PBE+U gives trigonal Mn₂Li₂Na₁₂O₉ (P-3) a heat of formation of -1.61 eV per atom.
SevenNet-0 (machine-learned potential) predicts that tetragonal NiPt₄Fe₄ (I4/mmm) has a minimum optical phonon frequency ω_min at the Γ point (imaginary modes negative) of 18.39 cm-1.
hybrid DFT (HSE06) gives monoclinic Mn₃AsCl₂Br (Pm) (same cell size and shape as Cd₃AsCl₂Br) a computed band gap of 1.44 eV.
DFT (r2SCAN) gives monoclinic Ni₃PdTi₂HfSb₄ (Pm) a bulk modulus B of 107 GPa.
HSE12s predicts that monoclinic NiPd₅Ge₄ (Pm) (+1.5% [100] uniaxial strain) has a computed band gap of 0.00 eV.
PET-OMat-S (machine-learned potential) predicts that cubic Cu₃Mg₃P₄ (P-43m) has a polycrystalline longitudinal sound velocity of 5.461 km s⁻¹, a polycrystalline transverse sound velocity of 2.571 km s⁻¹ and a θD^el of 328.5 K.
DFT (r2SCAN) gives URh2Ga2 (Fmmm) a magnetization M of 0.00 μ_B/atom.
hybrid DFT (HSE06) predicts that orthorhombic Ti (Cccm) has a computed band gap of 0.00 eV. In the lab, Ti (hexagonal) shows a band gap of 0 eV (a metal, no gap).